First-principles data

[mBJ] CsCdAs3O6 [R3]: electron effective mass m* = 1.03 m0
[GLLB-SC] Sn2H2Cl4 [P21/c], at 2 GPa: electron effective mass m* = 1.38 m0
[MN12-L] LiTaSe3 [R3c]: electron effective mass m* = 0.41 m0
[r2SCAN meta-GGA] Au1 F1 Pb1 Te1 [P4/nmm, No. 129]: electron effective mass m* = 0.28 m0
[DFT (PBEsol)] SiO2 [P212121], -1% biaxial strain in the (001) plane: electron effective mass m* = 0.53 m0 [measured: SiO2 (amorphous): electron mass = 0.5 m_e (film, tunnelling effective mass, thermally grown thin oxide, Fowler-Nordheim tunnelling)]
[revTPSS] O7 Si2 V1 Zr1 [C2, No. 5], spins ferromagnetic: electron effective mass m* = 1.93 m0
[DFT (PBEsol)] MgSiCl6 [R-3]: electron effective mass m* = 0.66 m0
[DFT (PBEsol)] Pb2 S1 Se3 Sn2 [P3m1, No. 156], at 4.5 GPa (remark: doubtful: the gap is so narrow that the bands may be inverted): electron effective mass m* = 0.14 m0